Calculated properties

Sr2CaZr3O9 [P4/mmm], (110) surface, atoms: as cut, against: water by r²SCAN+rVV10 -> ionization potential (semilocal DFT) 8.53 eV, electron affinity (semilocal DFT) 4.63 eV
tetragonal SnZnAg2S4 [No. 121], (110) surface, against: GaAs by r²SCAN+rVV10 -> ionization potential (semilocal DFT) 6.13 eV, electron affinity (semilocal DFT) 5.48 eV